Pt3Al (Pm-3m), -2.25% uniaxial strain along [111]
functional: PBEsol
volume: 14.4 Å³/atom